Calculated properties

HN(CH3)2(ads) on IrAl(110) with Al/Ir termination by r²SCAN+rVV10//rev-vdW-DF2 (remark: the same calculation in rev-vdW-DF2 missed its lab check) => adsorption energy, with more negative values meaning stronger binding -1.29 eV, formation energy (gas-phase references: CH4, NH3, H2) 0.82 eV
RuCp2 adsorbed on Ru(0001) by detailed balance with unit sticking on r²SCAN+rVV10//rev-vdW-DF2 (remark: the same calculation in rev-vdW-DF2 missed its lab check on binding energies) => log10(kd/s⁻¹) for desorption at 200 °C 0.6, log10(kd/s⁻¹) for desorption at 300 °C 3.3, log10(kd/s⁻¹) for desorption at 400 °C 5.1
acid dissociation [PbCl2(H2O)] ⇌ [PbCl2(OH)]⁻ + H⁺ in water by LC-ωPBE-D3(BJ)/SMD//B3LYP-D4 with no outer waters and a literature proton hydration energy (remark: the same calculation in ωB97M-V/SMD missed its lab check; the method's mean absolute error on like measurements is 4.1 log units) => pK_a at 25 °C 10.9
amorphous phase of In-Ga-Zn-O with 3:1:1 cation stoichiometry, pristine structure by HSE06 on r²SCAN geometries (remark: such values missed their lab check, which had only other elements; a learned potential made the glass) => ¹¹⁵In C_Q magnitude averaged over sites and over 4 quenched models 209 MHz, ¹¹⁵In ⟨abs(C_Q)⟩ (min over 4 quenched cells) 197 MHz, highest per-sample mean magnitude of the ¹¹⁵In nuclear quadrupole coupling constant C_Q across 4 quenched samples 219 MHz, scatter (1σ) of the mean size of the quadrupole coupling C_Q of ¹¹⁵In (over 4 quenched samples) 10 MHz
ligand substitution in aqueous medium ([Ti(OH)4(H2O)2] + C3H7NO2 ⇄ [Ti(C3H6NO2)(OH)3(H2O)] + 2 H2O), ligand, in any protonation state: β-alaninate by PBE0-D3(BJ)/SMD//B3LYP-D4 with 12 explicit outer waters (remark: not checked against measurements, and ωB97M-V/SMD's mean absolute error on binding constants is 1.8 log units) => log10 equilibrium constant (25 °C) 5.0
SiF on the silicon-terminated (021) surface of C49-phase TiSi2 (lattice parameters a < c < b) by rev-vdW-DF2 (remark: this method missed its lab check) => formation energy (gas-phase references: HF, SiH4, H2) -1.79 eV
gas-phase dissociation MoO(Me-amd)2⁺ → MoO(Me-amd)⁺ + Me-amd, Me-amd: N,N'-dimethylacetamidinato by ωB97M-V//ωB97X-D3(BJ) (remark: not checked against measurements) => dissociation energy at 0 K 5.17 eV
α-cristobalite SiO2(101) with 2.4 OSiMe3 and 2.4 OH per nm², C atom (in a molecule with no bond to the surface; bonded to 3 H and O) of intact adsorbed MeOH, coverage 0.61 per nm² by r²SCAN on r²SCAN+rVV10 geometries (remark: one of several forms of this termination) => ground-state q_Bader(C) 0.49 e, Q_Bader of C (final state, incl. core-hole charge) -0.57 e, adsorbate Bader electron gain in the core-hole state (overstates charge transfer) 0.10
diamond cubic Si (#227), carbon–gallium complex (C(i)–Ga(Si)), spin-polarized, total moment 0 μB at charge state +1 and 1 μB at charge state 0, not the lowest-energy structure but a metastable one at charge state 0 by HISS (remark: it has rearranged away from the named sites; other motions may carry the capture; one vibration describes it poorly; from an extrapolated curve; such barriers missed their lab check, and real ones can be far lower) => Marcus barrier for hole capture in charge state 0 0.25 eV
wurtzite Al0.67Sc0.33N with O on 12.5% of the anion sites and compensating vacancies on 4.17% of the cation sites, stress-free, one quasi-random Al30Sc16N42O6 cell, single domain by PBEsol (remark: the same calculation in r2SCAN+rVV10 missed its lab check) => piezoelectric coefficient d33 29.4 pm/V, piezoelectric coefficient d31 -10.1 pm/V, piezoelectric coefficient d15 -2.4 pm/V, film piezoelectric modulus d33,f under substrate clamping, along c 15.46 pm/V
gas-phase reaction MoCl2(NH2)3 → MoCl(NH2)3 + Cl by ωB97M(2)//PBE0-D3(BJ) (remark: a ground state's spin is unsure) => bond strength as the dissociation enthalpy at T = 298 K 333.8 kJ mol⁻¹
beta-N4Si3, vacancy–silicon complex (Va(N)–Si(N)), N sites with 3 Si ligands, mean bond length 1.74 Å, and 3 Si ligands, mean bond length 1.74 Å, net spin moment 0 μB when the charge is -2 and 1 μB when it is -3 by DD-r²SCAN (remark: such values missed their lab check) => vertical transition energy for radiative electron capture, initial charge state -2 0.10 eV, vertical defect-to-conduction-band transition energy, initial charge -3 1.71 eV, Eem^vert (h⁺ capture, initial q = -3) 5.24 eV, vertical photoionization energy for hole emission from charge state -2 6.85 eV
*CoHCl → *CoCl + *H on the Al/Co-terminated CoAl(110) facet by optB88-vdW//rev-vdW-DF2 (remark: the same calculation in rev-vdW-DF2 missed its lab check; the program warned about an electronic state) => activation energy from the adsorbed reactant 0.06 eV
AlMe3 adsorbed on fluorinated β-Ga2O3(010), with 2.9 terminal F and 8.7 bridging F per nm², coverage 0.73 per nm², intact by ωB97M-V//r²SCAN+rVV10 (remark: not checked against measurements; partly dissociated, with a bond stretched by over 18%; counts from the monomer, though the vapour can be largely dimers; the surface is metastable, as it has a lower form; at best metastable, as a reacted form is lower in r2SCAN+rVV10) => Ead (negative values indicate attraction to the surface) -2.11 eV
CrB-type ScSi (#63) by r²SCAN + Boltzmann transport (remark: this method missed its lab check) => phonon-limited electrical resistivity along a at 295 K 46.7 uOhm cm, electrical resistivity due to phonon scattering at 295 K, current along b 29.6 uOhm cm, ρph along the c axis at 295 K 8.73 uOhm cm, phonon-limited electrical resistivity at 295 K, averaged over directions 17.7 uOhm cm
neutral As atom interacting with a neutral Re atom in vacuum, lowest state found, referenced to the free atoms by scalar-relativistic CCSD(T) (remark: not checked against measurements) => interaction potential at an internuclear distance of 0.6 Å 1533.9 eV, interaction potential at an internuclear distance of 0.7 Å 845.2 eV, interaction potential at an internuclear distance of 0.8 Å 496.5 eV, interaction potential at an internuclear distance of 0.9 Å 304.7 eV
amorphous phase of In-Ga-Zn-O with 3:1:2 cation stoichiometry, O atom (bonded to 2 In and 1 Ga; 3.32 Å from the defect) at interstitial H (charge +1; as a hydroxyl; nearest metals Zn at 2.4 Å, In at 2.5 Å, Ga at 2.6 Å, Ga at 2.9 Å and In at 2.9 Å) by r2SCAN (remark: not checked against measurements; a learned potential made the glass; includes a lasting rearrangement of the glass; without the cell's charged background, about 0.2 eV higher per unit of positive charge; with the core hole its sign may differ) => initial-state chemical shift of the O 1s binding energy from its mean in the defect-free film -0.23 eV, O 1s BE shift (initial state only, same atom, defective minus pristine) 0.01 eV
electron-impact ion-pair formation from gas-phase Zn(NH2) giving Zn⁺ + NH2⁻ by r²SCAN-D4//ωB97X-D3(BJ) (remark: not checked against measurements) => thermodynamic threshold (T = 0 K) 10.02 eV
a shorted capacitor of wurtzite GaN (0001) between N-ended TaN(111) electrodes, 8 cation planes thick, rock-salt TaN strained to fit the film, abrupt single-domain model by HSE06 band edges on the r²SCAN+rVV10 line-up (remark: this method missed its lab check; an electrode reconstructed; in GaN, electron barriers came out too high and hole barriers too low) => n-type Schottky barrier with polarisation pointing away from the interface 1.53 eV, EC − EF at the interface that the polarisation points towards 1.21 eV, p-type SBH (polarization away from the interface) 1.73 eV, p-type SBH (polarization into the interface) 2.06 eV
a-ZrSiO4, one He atom, at one supercell's bottleneck, ringed by 2 Zr, 4 Si and 6 O atoms and centred 1.8 Å from the nearest atom of the empty host, with a closest He–O contact of 2.10 Å by PBE0-D3(BJ) on r²SCAN+rVV10 geometries (remark: the same calculation in r2SCAN+rVV10 missed its lab check on average over such films; a learned potential made the glass) => activation energy of permeability (peak of the lowest-barrier path across the glass, gas-phase reference) 1.01 eV, Ea for diffusion (highest transition state on the easiest route through the glass vs. the most stable site) 0.98 eV
gas-phase ion-pair formation e⁻ + EtCOMe → CH3CH2C(O)CH2⁺ (rearranged) + H⁻ + e⁻, parent molecule: 2-butanone by B2GP-PLYP-D3(BJ)//ωB97X-D3(BJ) (remark: not checked against measurements) => thermodynamic threshold (T = 0 K) 10.08 eV
the gas-phase dissociative ionization e⁻ + SiFClI2 → SiFClI⁺ + I + 2 e⁻ by PBE0-D3(BJ)//ωB97X-D3(BJ) (remark: not checked against measurements) => thermodynamic threshold (T = 0 K) 10.97 eV
AsGa (#216), As primary knock-on atom (PKA), single 22.6 eV recoil along [-0.2 -1 -0.57] in a 144-atom cell at 0 K, 4-fold Ga coordination, launched 29° from the vector to a bonded neighbour, initial line of flight passing 1.2 Å from the Ga atom 2.1 Å ahead by HSE06 on r²SCAN geometries (remark: not checked against measurements) => maximum potential energy along the trajectory relative to the perfect crystal 18.90 eV
B-substituted wurtzite GaN (2.08% cation-site substitution), fully relaxed, single Ga47BN48 SQS, single domain by LDA (remark: the same calculation in r2SCAN+rVV10 missed its lab check) => piezoelectric coefficient d33 2.6 pm/V, piezoelectric coefficient d31 -1.4 pm/V, piezoelectric coefficient d15 -3.2 pm/V, film piezoelectric modulus d33,f under substrate clamping, along c 1.92 pm/V